Task: estimate the GW (G0W0@PBE) result for Ga3P2As (#9) ((001) plane strained biaxially by -3%).
Answer: calculated smallest direct gap 2.317 eV

Task: estimate the DFT (PBE) result for Cs2NaAuCl6 (#139).
Answer: calculated smallest direct gap 1.145 eV

Task: estimate the HSE06@PBE result for Ge2WO5 (#12).
Answer: calculated smallest direct gap 4.076 eV

Task: estimate the GW (G0W0@PBE) result for Li2ZrMoO6 (R3).
Answer: calculated smallest direct gap 4.166 eV